Simulation summary

compound & space group & experiment & functional & minimum spin-conserving direct band gap (r2SCAN+G0W0) [eV] & spin splitting of the conduction band edge (r2SCAN+G0W0) [eV] & G0W0 quasiparticle band gap (r2SCAN starting point) [eV] & spin splitting ΔE$_{VBM}$ (G₀W₀/r²SCAN) [eV] \\
\hline
CrO(OH) & R3m & CrO(OH) (phase not stated): optical gap = 3.0 eV (n-type inner layer of passive film on Cr, pH 8.5 buffer, photocurrent spectroscopy) & G₀W₀@r²SCAN & 4.35 & 0.00 & 4.31 & 0.00 \\
ilmenite-type manganese metagermanate & - & - & G₀W₀@r²SCAN & 3.84 & 0.00 & 3.73 & 0.00 \\
ReO3-type iron trifluoride & Pm$\bar{3}$m & - & G₀W₀@r²SCAN & 5.90 & 0.00 & 5.90 & 0.00 \\